Simulation summary

cubic TiSc3N4 in #221, keeping the YSc3N4 lattice
functional: r2SCAN+rVV10
average DOS within approximately ±0.2 eV of the Fermi level: 0.200 states/eV per atom
DOS spin polarization near EF: 9.59 %
maximum local spin moment: 0.166 μ_B

trigonal FeBN2 in #164, at 8 gigapascals
functional: rev-vdW-DF2
average DOS within approximately ±0.2 eV of the Fermi level: 0.447 states/eV per atom